Calculated properties

Calculations on the reaction MoH2Cp2(g) + 10 H2O2(g) → Mo(s) + 10 CO2(g) + 16 H2(g) with CCSD(T) with measured sublimation enthalpies yield a reaction enthalpy at 298 K of -29.30 eV. Calculations on the reaction 7 AlH3(N(CH3)3)(g) + TiBr4(g) → Al3Ti(s) + 4 AlH2Br(g) + 7 N(CH3)3(g) + 13/2 H2(g) with ωB97M-V with measured sublimation enthalpies and rev-vdW-DF2's formation energy of the solid (remark: this method missed its lab check) yield a reaction enthalpy at 298 K of 2.02 eV. Calculations on the reaction Ir(EtCp)(CO)2(g) → Ir(s) + 19/20 cyclo[C(CHCH3)CHCHCHCH](g) + 2 CO(g) + 7/20 CH4(g) with ωB97M-V with measured sublimation enthalpies (remark: this method missed its lab check) yield a reaction enthalpy at 298 K of 1.52 eV. Calculations on the reaction 2 Ni(Me-amd)2(g) + 1/2 Si2H6(g) → Ni2Si(s) + 4 CH3NC(CH3)NCH2(g) + 7/2 H2(g) (Me-amd: N,N'-dimethylacetamidinate) with ωB97M-V with measured sublimation enthalpies and rev-vdW-DF2's formation energy of the solid (remark: this method missed its lab check) yield a reaction enthalpy at 298 K of 0.84 eV. Calculations on the reaction Ru(dmbd)(CO)3(g) + 3 O2(g) → Ru(s) + 9 CO(g) + 5 H2(g) (dmbd: 2,3-dimethylbutadiene) with CCSD(T) with measured sublimation enthalpies yield a reaction enthalpy at 298 K of -5.75 eV. With ωB97M(2) with measured sublimation enthalpies and rev-vdW-DF2's formation energy of the solid, we obtain for the reaction 3 AlH(CH3)2(g) + CoCl2(g) → CoAl(s) + 2 AlH(CH3)Cl(g) + 1/2 H2(g) + 4 CH3(g) (remark: the same calculation in ωB97M-V missed its lab check) a reaction enthalpy at 298 K of 2.23 eV. Calculations on the reaction ScCp3(g) + 3 Al(CH3)3(g) → Al3Sc(s) + 24/5 CpH(g) + 33/5 H2(g) with ωB97M-V with measured sublimation enthalpies and rev-vdW-DF2's formation energy of the solid (remark: this method missed its lab check) yield a reaction enthalpy at 298 K of 6.39 eV. With CCSD(T) with measured sublimation enthalpies and rev-vdW-DF2's formation energy of the solid, we obtain for the reaction MoO2Br2(g) + 5 SiH2I2(g) → MoSi2(s) + SiBr2(g) + 2 SiO(g) + 5 H2(g) + 10 I(g) a reaction enthalpy at 298 K of 17.60 eV.